Calculated properties

Within PBEsol on r²SCAN+rVV10 geometries, a polar orthorhombic Hf0.5Zr0.5O2(001) thin film (space group Pca2_1) with silicon-terminated CoSi2(001) top and bottom electrodes shorted together (8 cation planes thick, ordered alloy, fluorite-type CoSi2 strained to fit the film, abrupt single-domain model, polarization counted from cubic fluorite, with 1/2 O removed and 1/2 N added for each outermost cation at its top interface, at the bottom electrode) (remark: the same calculation in r2SCAN+rVV10 missed its lab check; the electrode is strained by up to 5.1%; includes any change in the interface's bonding) is found to have an electron barrier with polarization pointing away from the electrode minus that with it pointing toward the electrode of 0.05 eV.

the gas-phase protolysis SnCl4 + HBr → SnBrCl3 + HCl was studied in PBE0-D3(BJ)//ωB97X-D3(BJ) (remark: the same calculation in ωB97M-V missed its lab check on activation energies), where its enthalpy of the singlet transition state relative to the separated reactants at 298 K equals 52.5 kJ/mol.

An O atom (bonded to 2 Si at 1.65 to 1.67 Å with an angle of 170°; 1.4 Å from the defect's centre; 2.5 Å into the amorphous Si4O5N2 from the interface) at an O vacancy with added F (charge 0; spin moment 1 μB; 2.1 Å into the amorphous Si4O5N2 from the interface) in a stack of Si4O5N2/Si(001) was studied in r²SCAN ΔSCF on HSE06 geometries (remark: atoms' shifts narrowly missed their lab check; one small model of the interface; the mean of any spin-split line), where its O 1s binding energy shift relative to the average inside the defect-free amorphous Si4O5N2 equals 0.33 eV.

Within r²SCAN ΔSCF on HSE06 geometries, an O atom (bonded to 1 Si at 1.69 Å, 1 Ga at 1.87 Å and 1 In at 2.33 Å; 3.0 Å from the defect's centre; 0.1 Å into the amorphous InGaZnO4 from the interface) at an O vacancy with added S (charge 0; 1.5 Å into the amorphous InGaZnO4 from the interface) in a stack of amorphous SiO2 on amorphous InGaZnO4 (remark: atoms' shifts narrowly missed their lab check; one small model of the interface) is found to have a change in the same atom's O 1s binding energy on introducing the defect of -0.23 eV.

An O atom (neighbours Ga at 1.82 Å (which has 4 O), Ga at 1.92 Å (5 O), Ga at 2.02 Å (5 O)) in amorphous In-Ga mixed oxide with a molar In-to-Ga ratio of 1:5 (pristine, quenched model 8, 1 eV broadening, energies calibrated against the measured ZnO peak) was studied in r²SCAN with a full core hole (remark: such values missed their lab check; a learned potential made the glass), where its O K-edge absorption onset at a cross section of 0.25 Mb equals 532.53 eV, its O K-edge XAS intensity-weighted average energy (IWAE, 528–548 eV) equals 539.05 eV, its location of the 1st of 3 maxima in the O K-edge absorption cross-section equals 534.2 eV, its hν at the 2nd of 3 O K-edge absorption maxima equals 539.7 eV and its O K-edge XANES peak position (peak 3 of 3) equals 546.3 eV.

A Ga atom (with a share of the trapped electrons; neighbours O at 1.84, 1.90 and 1.96 Å; nearest metal Ga at 2.39 Å; 1.56 Å from the defect) at an O vacancy (charge 0; the missing O was bonded to 3 Ga; nearest metals Ga at 1.5 Å, Ga at 1.6 Å, Ga at 2.8 Å, Ga at 3.1 Å and Ga at 3.7 Å) in amorphous Ga-Zn mixed oxide with a molar Ga-to-Zn ratio of 5:1 was studied in LAK on r²SCAN geometries (remark: such values missed their lab check; a learned potential made the glass), where its C_Q(⁷¹Ga) equals -27.7 MHz and its quadrupolar asymmetry equals 0.64.

Within DFT-r2SCAN, GaN (space group P63mc) with 1.39% Y occupancy of the Ga sites (6.1×10²⁰ Y atoms per cm³) (ordered array of charge-neutral dopants, undoped r2SCAN cell parameters, dopant point group 3m) (remark: not checked against measurements) is found to have a mean nearest-neighbour distance of yttrium of 2.180 angstrom, a shortest Y nearest-neighbor distance of 2.174 angstrom, a longest Y nearest-neighbor bond length of 2.198 angstrom, a displacement Δr of Y relative to the host lattice site of 0.06 angstrom and an average first-shell distance around the replaced atom in the undoped lattice of 1.948 angstrom.

Within r²SCAN molecular dynamics, the recoil ejection of HfF from the surface of hydroxylated monoclinic HfO2(001), with 7.6 bridging OH per nm², then modified (added HF: 5.7 per nm²) (single trajectory, 13.02 eV kick to the whole HfF group along the outward normal (5 Hf-O and 1 Hf-F surface bonds, Hf 1.93 Å below the topmost atom), 1.06 nm² surface cell at 0 K) (remark: may be off, as the trajectory didn't conserve energy well) is found to have a potential energy change ΔV at 14.8 fs along the trajectory of 1.58 eV, a potential energy change ΔV at 31.3 fs along the trajectory of 3.38 eV, a potential energy change ΔV at 50.8 fs along the trajectory of 4.99 eV, a potential energy change ΔV at 73.3 fs along the trajectory of 6.59 eV, a potential energy change ΔV at 103.3 fs along the trajectory of 7.75 eV and a potential energy change ΔV at 148.3 fs along the trajectory of 8.44 eV.

Within DFT-r2SCAN, an In atom (bonded to 5 O; 3.56 Å from the defect) at an O vacancy holding two H (charge +2; as one H on metal and a hydroxyl; the missing O was bonded to 3 In and 1 Zn; nearest metals In at 2.1 Å, In at 2.1 Å, In at 2.6 Å, Zn at 2.9 Å and In at 3.2 Å) in amorphous In-Zn mixed oxide with a molar In-to-Zn ratio of 2:1 (remark: not checked against measurements; a learned potential made the glass; without the cell's charged background, about 0.2 eV higher per unit of positive charge; with the core hole its sign may differ) is found to have an In 1s binding energy shift in the initial-state approximation, relative to the In mean in the pristine film of 0.24 eV and a defect-induced initial-state shift in the In 1s binding energy of the same atom of 0.23 eV.

Within PBEsol on r²SCAN geometries, Pt on W's site in amorphous Ta40W35Si25 (mean over sites) (remark: not checked against measurements; a learned potential made the glass; only 1 site gave a value; sites were chosen for an easy hop of the host's atom) is found to have an energy gained on bringing a W vacancy from far away to a neighbouring site of 0.31 eV, an Em into a neighbouring V_W of 2.47 eV and a ΔQ relative to W self-diffusion (ΔEm − Eb, vacancy mechanism, Eb > 0 for attraction) of -0.58 eV.

An O atom (bonded to 3 In and 1 Ga; to 4 In and 1 Ga without the defect; 3.13 Å from the defect) at interstitial H (charge -1; as H on metal; nearest metals In at 1.8 Å, In at 1.9 Å, In at 2.9 Å, In at 3.0 Å and Ga at 3.7 Å) in amorphous In-Ga mixed oxide with a molar In-to-Ga ratio of 2:1 was studied in DFT-r2SCAN (remark: not checked against measurements; a learned potential made the glass; usually not the lowest form at this charge; without the cell's charged background, about 0.2 eV higher per unit of positive charge; with the core hole its sign may differ), where its O 1s binding energy shift in the initial-state approximation, relative to the O mean in the pristine film equals -0.23 eV and its defect-induced initial-state shift in the O 1s binding energy of the same atom equals -0.31 eV.

the reaction Co(tmeda)* + O* → Co(CH3N(CH3)CH2CHN(CH3)CH3)* + OH* on Co(0001) (tmeda: tetramethylethylenediamine) was studied in rev-vdW-DF2 (remark: this method missed its lab check), where its ΔE‡ from the separately adsorbed reactants equals 1.80 eV.

the gas-phase protolysis ZrCl3F + HF → ZrCl2F2 + HCl was studied in transition-state theory with Eckart tunneling on PW6B95-D3(BJ)//ωB97X-D3(BJ) (remark: the same calculation in ωB97M-V missed its lab check on rates), where its log10 of the bimolecular rate constant in cm³/(molecule·s) at 100 °C (high-pressure limit) equals -13.5, its log10 of the bimolecular rate constant in cm³/(molecule·s) at 200 °C (high-pressure limit) equals -13.4, its log10 of the bimolecular rate constant in cm³/(molecule·s) at 300 °C (high-pressure limit) equals -13.3 and its log10 of the bimolecular rate constant in cm³/(molecule·s) at 400 °C (high-pressure limit) equals -13.2.

A C atom (in a molecule with no bond to the surface; bonded to 3 H and C; one of 6 alike) of intact adsorbed Mo(NtBu)2(NMe2)2 on β-Si3N4(0001) with 6.0 NH2 and 6.0 NH per nm² (coverage 0.67 per nm²) was studied in r²SCAN ΔSCF on r²SCAN+rVV10 geometries (remark: not checked against measurements), where its core-level C 1s binding-energy shift (relative to C bonded to 3 H and C in gaseous Mo(NtBu)2(NMe2)2) equals -0.43 eV, its initial-state part of the C 1s shift (relative to C bonded to 3 H and C in gaseous Mo(NtBu)2(NMe2)2) equals 0.18 eV and its final-state (screening) part of the C 1s shift (relative to C bonded to 3 H and C in gaseous Mo(NtBu)2(NMe2)2) equals -0.61 eV.

Sn migration by the vacancy mechanism in zinc-blende AlAs in F-43m (path: the lowest for long-range travel, on Al's site, paired with a vacancy of Al, charge -2) was studied in DFT-r2SCAN (remark: a rival form or path lies close; not checked against measurements), where its migration volume (positive if pressure raises the barrier) equals -1.9 Å^3, its strain derivative of the migration barrier for biaxial strain in the (001) plane (tensile positive), minimum over orientations equals -62 meV/%, its maximum ∂Em/∂ε_biax over orientations, (001) plane, tensile strain positive equals 107 meV/%, its lower limit over orientations of the slope of hopping barrier versus tensile strain, uniaxial loading along [110] equals -33 meV/% and its maximum strain derivative of the migration barrier over orientations, uniaxial stress along [110] (tensile strain positive) equals 70 meV/%.

A Zn atom (with a share of the trapped electrons; neighbours O at 1.94, 1.97 and 2.01 Å; nearest metal In at 2.88 Å; 4.53 Å from the defect) at interstitial H (charge -1; as a hydroxyl; nearest metals Zn at 2.5 Å, In at 2.7 Å, In at 2.9 Å, In at 2.9 Å and In at 3.1 Å) in amorphous In-Zn mixed oxide with a molar In-to-Zn ratio of 5:1 was studied in DFT-r2SCAN (remark: such values missed their lab check; a learned potential made the glass; it may ionize in a larger cell; metals trap two of the electrons, and in HSE06 such forms are almost never as stable as charge +1; includes a lasting rearrangement of the glass; the sign means little, as η is near 1), where its ⁶⁷Zn NMR quadrupolar coupling parameter C_Q equals 23.1 MHz and its quadrupolar asymmetry equals 0.99.

Within DFT-HSE06, Ca substituting for Ga next to Sc substituting for Ga in wurtzite GaN (charge +1, spin 1, about Cs symmetry, nucleus: Sc with 4 N at 2.02 to 2.08 Å, part of the defect, 4.84 Å from the atom with the most spin) (remark: not checked against measurements) is found to have a ⁴⁵Sc quadrupolar coupling constant CQ of 7.48 MHz and a η_EFG of 0.89.

Within r²SCAN+rVV10, a Si dangling bond (backed by three Si, a model of the Pb1 centre) near the interface of interface model 2 of SiO2 on Si(001) (1.1 Å into the Si from interface 2, total charge 0, reaction: Si• + HF → Si-F + H) (remark: one path at one site in one model; the released atom ends up bonded, not free; an end point may not be fully relaxed; the products have a lower arrangement; not checked against measurements) is found to have a reverse activation energy of 1.46 eV and an energy difference between final and initial states, E_f − Ei of -0.17 eV.

Within HSE06 on r²SCAN geometries, a Ga atom (bonded to 4 O; 3.72 Å from the defect) at interstitial H (charge -1; as H on metal; nearest metals Zn at 1.6 Å, Ga at 1.7 Å, Ga at 3.5 Å, In at 3.5 Å and In at 3.6 Å) in a-InGaZnO (In:Ga:Zn = 1:1:2) (remark: such values missed their lab check; a learned potential made the glass; usually not the lowest form at this charge; the sign means little, as η is near 1) is found to have a C_Q(⁷¹Ga) of 16.5 MHz.

Within r²SCAN+rVV10//rev-vdW-DF2, the reaction Ni(CH3CH(CH3)NCHCHNC(CH3)CH3)(iPr-dad)* → Ni(iPr-dad)* + CH3CH(CH3)NCHCHNC(CH3)CH3* on Ni/Si-terminated NiSi(010) (axes b < a < c) (iPr-dad: 1,4-diisopropyl-1,4-diazabutadiene) (remark: the same calculation in rev-vdW-DF2 missed its lab check) is found to have a reaction barrier measured from the adsorbed reactant of 0.37 eV.

Within r²SCAN+rVV10, the reaction Hf(HCOO)4* → Hf vacancy + Hf(HCOO)4(g) at a top Hf atom (originally bonded to 6 F; already out on the surface, 6.3 Å from its lattice site) on fluorinated monoclinic HfO2(-111), with 18.3 F per nm² (in a rebuilt form of the surface, 1.31 nm² cell) (remark: not checked against measurements; the last uptake includes an O atom's return to its site; the surface has many rebuilt forms, and lower ones may exist; the surface is metastable, as it has a lower form) is found to have an E_des(etch product) of 4.25 eV.

Within DFT-r2SCAN, an O atom (bonded to 2 In and 2 Zn; 3.40 Å from the defect) at interstitial H (charge -1; as H on metal; nearest metals Zn at 1.6 Å, Zn at 2.4 Å, Zn at 2.4 Å, Zn at 2.7 Å and Zn at 3.2 Å) in amorphous In-Zn oxide (In:Zn = 1:3) (remark: such values missed their lab check; a learned potential made the glass; usually not the lowest form at this charge; includes a lasting rearrangement of the glass) is found to have an oxygen-17 quadrupolar coupling C_Q of 2.62 MHz and a quadrupolar asymmetry of 0.35.

Within DFT-r2SCAN, an O atom (bonded to 2 In, 1 Ga and 1 Zn; 3.51 Å from the defect) at interstitial H (charge -1; as a hydroxyl; nearest metals Ga at 2.4 Å, In at 2.6 Å, In at 2.7 Å, In at 2.7 Å and In at 3.2 Å) in a-InGaZnO (In:Ga:Zn = 10:1:1) (remark: such values missed their lab check; a learned potential made the glass; metals trap two of the electrons, and in HSE06 such forms are almost never as stable as charge +1; includes a lasting rearrangement of the glass) is found to have an oxygen-17 quadrupolar coupling C_Q of 2.41 MHz and a quadrupolar asymmetry of 0.68.

gaseous InH2(SiMe3) (name: dihydrido(trimethylsilyl)indium) was studied in G0W0@ωB97X-D3(BJ)//ωB97X-D3(BJ), where its negative of the energy of occupied level 1 relative to vacuum, counted from the highest, degenerate levels grouped equals 8.7 eV.

A C atom (in C4H12HfN2; bonded to 3 H and N; C-N 1.46 Å) of the adsorbed product of the step Hf(NMe2)3* → Hf(NMe2)2* + NMe2* (earlier: Hf(NMe2)4 dissociates at its bond to NMe2) on adsorbate-free wurtzite-type ZnO(10-10) (adsorption density 0.75 nm⁻²) was studied in HSE06 ΔSCF on r²SCAN+rVV10 geometries (remark: not checked against measurements; bonds had lengthened beforehand, which the equation doesn't show; the product may have lower forms), where its C 1s CLS referenced to C bonded to 3 H and N in free Hf(NMe2)4, average of 8 like atoms equals 0.29 eV.

the reaction [Fe(H2O)6]³⁺ + C7H6N2 ⇌ [Fe(C7H6N2)(H2O)5]³⁺ + H2O in aqueous solution (ligand, in any protonation state: benzimidazole) was studied in ωB97M-V/C-PCM//B3LYP-D4 with no outer waters (remark: the same calculation in ωB97M-V/SMD missed its lab check), where its binding constant expressed as log10 K at 25 °C equals 7.2.

Within HSE06-D3//r²SCAN+rVV10, HBr on the SrO-terminated, hydroxylated tetragonal SrTiO3(001) surface (3.3 nm⁻² OH bridging two Sr atoms, 3.3 nm⁻² lattice OH) (molecularly adsorbed at 0.83 per nm²) (remark: not checked against measurements; the real surface's reconstruction is left out; the surface is metastable, as it has a lower form; at best metastable, as a reacted form is lower in r2SCAN+rVV10) is found to have an energy of adsorption, negative when adsorption is favorable of -0.44 eV.

Cl on Si's site in diamond cubic Si in Fd-3m (charge 0, spin 1/2, about C1 symmetry, nucleus: Si with 3 Si at 2.31 Å, 4.35 Å from the atom with the most spin) was studied in r²SCAN on HSE06 geometries (remark: may be spin-contaminated), where its spin-up minus spin-down electron count in the atom's Voronoi cell equals -0.357 electrons.

the gas-phase protolysis Ir(OH)3F3 + H2O → Ir(OH)4F2 + HF was studied in transition-state theory with Eckart tunneling on ωB97M-V//ωB97X-D3(BJ) (remark: this method missed its lab check on rates; strong spin-orbit coupling is left out), where its log10 of the ratio of reaction rate to collision rate at 100 °C in the high-pressure limit equals -22.9, its log10 of the ratio of reaction rate to collision rate at 200 °C in the high-pressure limit equals -18.9, its log10 of the ratio of reaction rate to collision rate at 300 °C in the high-pressure limit equals -16.3 and its log10 of the ratio of reaction rate to collision rate at 400 °C in the high-pressure limit equals -14.4.

Within rev-vdW-DF2, the band of the symmetric Ru-C stretch of CH bonded to two C and Ru (mixed with the symmetric W-Ru stretch of Ru bonded to five C and four W; one mode per cell) at the reacting site after the step RuCp2 → Ru(C5H5)* + C5H5* on bare (110)-oriented W (simulation cell of 1.1 nm²) (remark: not checked against measurements; the product may have lower forms) is found to have an infrared band strength per cell for out-of-plane polarisation of 0.2 km/mol.

Within harmonic transition-state theory on r²SCAN+rVV10//rev-vdW-DF2, NiCl2* → NiCl* + Cl* on Al-precovered Al/Ni-terminated NiAl(110) (12.8 Al/nm²) (A = 0.94 nm²) (remark: the same calculation in rev-vdW-DF2 missed its lab check on clean surfaces' barriers; it may split as it lands) is found to have a lg(k_fwd/s⁻¹) at 200 °C of 5.6, a lg(k_fwd/s⁻¹) at 300 °C of 6.8 and a lg(k_fwd/s⁻¹) at 400 °C of 7.7.

Within B3LYP-D4/C-PCM, the TS3 structure on the aqueous-phase pathway for Si–Ge scission of Si(GeH3)(SiH3)(OH)-GeH3 (a molecular model of SiGe) by the HF2⁻ anion (3 further explicit waters, etchant at 1 mol/L, associative path; at this point: H transfer) is found to have a length of the Si–Ge bond to the leaving group of 4.212 angstrom and a magnitude of the unstable-mode frequency of 781 cm-1.